{"compound": "TlSbF6 (thallium(I) hexafluoroantimonate)", "space_group": "C2/m", "method": "rMGGAC", "remark": "doubtful", "electron band mass [m_0]": 0.78}
{"compound": "chalcopyrite magnesium silicon arsenide", "space_group": "I-42d", "method": "LDA", "heat of formation [eV per atom]": -0.29}
{"compound": "ordered Sn0.3Si0.7", "space_group": "I-4m2", "method": "HSE06", "mean atomic volume [Å³ per atom]": 24.0}
{"compound": "Pt2Pd2In", "space_group": "Immm", "method": "PBEsol", "heat of formation [eV per atom]": -0.24}